Task: estimate the r²SCAN result for CuZn14Ga4Al5V8N32 in P1.
Answer: volume per atom 11.3 Å^3/atom

Task: estimate the B3LYP result for rhombohedral Ca15Sn17O48 in R3.
Answer: volume per atom 13.8 Å^3/atom